{"formula": "trigonal LuGeTe3", "sg": "P-31m", "xc": "HSE06 hybrid DFT", "calculated smallest valence-to-conduction band separation at the same k-point [eV]": 1.57, "bandgap calculated with spin–orbit coupling (SOC) [eV]": 0.91, "calculated lowest direct bandgap including spin-orbit interaction [eV]": 1.48}
{"formula": "tetragonal Cs2WOF5", "sg": "I4mm", "xc": "r2SCAN+U", "calculated smallest valence-to-conduction band separation at the same k-point [eV]": 3.08, "bandgap calculated with spin–orbit coupling (SOC) [eV]": 2.99}
{"formula": "monoclinic K2CuAsCl6", "sg": "C2", "xc": "HSE06 hybrid DFT", "calculated smallest valence-to-conduction band separation at the same k-point [eV]": 2.88, "bandgap calculated with spin–orbit coupling (SOC) [eV]": 2.12}
{"formula": "CsTlPaCl6", "sg": "P-31c", "xc": "HSE06 hybrid DFT", "calculated smallest valence-to-conduction band separation at the same k-point [eV]": 2.99}
{"formula": "tetragonal K4NaCuO2Se", "sg": "P4/mmm", "xc": "HSE06 hybrid DFT", "calculated smallest valence-to-conduction band separation at the same k-point [eV]": 2.62, "bandgap calculated with spin–orbit coupling (SOC) [eV]": 2.51}
{"formula": "rhombohedral Y2H4S", "sg": "R-3m", "xc": "HSE06 hybrid DFT", "calculated smallest valence-to-conduction band separation at the same k-point [eV]": 2.11, "bandgap calculated with spin–orbit coupling (SOC) [eV]": 1.87}
{"formula": "cubic Li2NiH6", "sg": "Fm-3m", "xc": "r2SCAN meta-GGA", "calculated smallest valence-to-conduction band separation at the same k-point [eV]": 3.52}
{"formula": "RbNa2Cu3As2", "sg": "R-3m", "xc": "r2SCAN meta-GGA", "calculated smallest valence-to-conduction band separation at the same k-point [eV]": 0.64}
{"formula": "NiPdNpO6", "sg": "P-31c", "xc": "r2SCAN+U", "calculated smallest valence-to-conduction band separation at the same k-point [eV]": 1.43, "bandgap calculated with spin–orbit coupling (SOC) [eV]": 1.29}
{"formula": "bowieite (Rh2S3)", "observed": "band gap 0.8 eV (orthorhombic, thermal gap)", "xc": "HSE06 hybrid DFT", "calculated smallest valence-to-conduction band separation at the same k-point [eV]": 1.15, "bandgap calculated with spin–orbit coupling (SOC) [eV]": 1.14}
{"formula": "In2HfI6", "sg": "R-3", "xc": "HSE06 hybrid DFT", "calculated smallest valence-to-conduction band separation at the same k-point [eV]": 2.57, "bandgap calculated with spin–orbit coupling (SOC) [eV]": 2.36, "calculated lowest direct bandgap including spin-orbit interaction [eV]": 2.49}
{"formula": "Cs2Li2B2P4O15", "sg": "P-1", "xc": "HSE06 hybrid DFT", "calculated smallest valence-to-conduction band separation at the same k-point [eV]": 7.41, "bandgap calculated with spin–orbit coupling (SOC) [eV]": 7.35}
{"formula": "triclinic C10H10N4S", "sg": "P-1", "xc": "HSE06 hybrid DFT", "calculated smallest valence-to-conduction band separation at the same k-point [eV]": 3.21, "bandgap calculated with spin–orbit coupling (SOC) [eV]": 3.09}
{"formula": "monoclinic Na3PaGe2Se6", "sg": "C2/m", "xc": "HSE06 hybrid DFT", "calculated smallest valence-to-conduction band separation at the same k-point [eV]": 2.08, "bandgap calculated with spin–orbit coupling (SOC) [eV]": 1.88, "calculated lowest direct bandgap including spin-orbit interaction [eV]": 1.94}
{"formula": "tetragonal Zn3MnSe4", "sg": "I-42m", "xc": "GW (G0W0 from r2SCAN)", "calculated smallest valence-to-conduction band separation at the same k-point [eV]": 2.68, "bandgap calculated with spin–orbit coupling (SOC) [eV]": 2.60, "quasiparticle weight at the valence band maximum": 0.76, "quasiparticle renormalization factor Z at the CBM": 0.80}
{"formula": "tetragonal RbKNpO4", "sg": "I4mm", "xc": "HSE06 hybrid DFT", "calculated smallest valence-to-conduction band separation at the same k-point [eV]": 3.53}
{"formula": "rhombohedral Rb2Np3IrO12", "sg": "R-3m", "xc": "HSE06 hybrid DFT", "calculated smallest valence-to-conduction band separation at the same k-point [eV]": 1.12}
{"formula": "triclinic Mg2Ru7O18", "sg": "P-1", "xc": "HSE06 hybrid DFT", "calculated smallest valence-to-conduction band separation at the same k-point [eV]": 1.01}
{"formula": "orthorhombic Cs2BeBr4", "sg": "Pnma", "xc": "HSE06 hybrid DFT", "calculated smallest valence-to-conduction band separation at the same k-point [eV]": 5.94, "bandgap calculated with spin–orbit coupling (SOC) [eV]": 5.86}
{"formula": "monoclinic P3TeO9", "sg": "Cc", "xc": "HSE06 hybrid DFT", "calculated smallest valence-to-conduction band separation at the same k-point [eV]": 3.86, "bandgap calculated with spin–orbit coupling (SOC) [eV]": 2.11}
{"formula": "rhombohedral K2Zr(IO3)6", "sg": "R-3", "xc": "r2SCAN meta-GGA", "calculated smallest valence-to-conduction band separation at the same k-point [eV]": 4.05, "bandgap calculated with spin–orbit coupling (SOC) [eV]": 3.81}
{"formula": "monoclinic C17H18N2O", "sg": "P21", "xc": "HSE06 hybrid DFT", "calculated smallest valence-to-conduction band separation at the same k-point [eV]": 5.02, "bandgap calculated with spin–orbit coupling (SOC) [eV]": 5.02}
{"formula": "PbSe", "sg": "I4/mmm", "observed": "PbSe (cubic, Fm-3m): band gap 0.27 eV (300 K); PbSe (rocksalt, Fm-3m): smallest direct gap 0.29 eV (300 K, direct)", "xc": "r2SCAN+rVV10", "calculated smallest valence-to-conduction band separation at the same k-point [eV]": 1.40, "bandgap calculated with spin–orbit coupling (SOC) [eV]": 0.57}
{"formula": "monoclinic TiVS3", "sg": "P21/m", "xc": "HSE06 hybrid DFT", "calculated smallest valence-to-conduction band separation at the same k-point [eV]": 0.79}